orthorhombic SnGe3O8 [No. 71] by DFT-r2SCAN => m_h* (∥ c) 1.3 m0, effective mass of holes in the b direction 1.3 m0, hole effective mass along the a axis 1.9 m0
orthorhombic TlH2I [No. 59] by r2SCAN+rVV10 => hole effective mass along the a axis 0.34 m0, effective mass of holes in the b direction 0.46 m0, m_h* (∥ c) 42 m0
trigonal LiBaBiCl6 [No. 149] by r2SCAN+rVV10 => hole eff. mass (ab plane) 12 m0, m_h* (∥ c) 4.4 m0
triclinic RbTl2MnBr6 [No. 1] by r2SCAN+U+rVV10 => hole effective mass m_h* at 13° to the [11−1] axis 1.4 m0, hole effective mass m_h* at 12° to the [111] axis 3.6 m0, effective hole mass along a direction 8 degrees from the crystallographic b axis 5.8 m0
triclinic PtVS4 [No. 1] by r2SCAN+rVV10 => hole effective mass m_h* at 23° to the [1−10] axis 0.87 m0, hole effective mass m_h* at 12° to the [11−1] axis 2.4 m0, hole effective mass m_h* at 17° to the [111] axis 4.6 m0
trigonal AgMgBr3 [No. 162] by r2SCAN+rVV10 => hole eff. mass (ab plane) 1.2 m0, m_h* (∥ c) 12 m0
tetragonal SrCaSe2 [No. 129] by r2SCAN+rVV10 => hole eff. mass (ab plane) 0.76 m0, m_h* (∥ c) 0.92 m0
RbAcTiO4 [P21/m] by DFT-r2SCAN => effective mass of holes in the b direction 4.0 m0, hole effective mass along the a axis 6.6 m0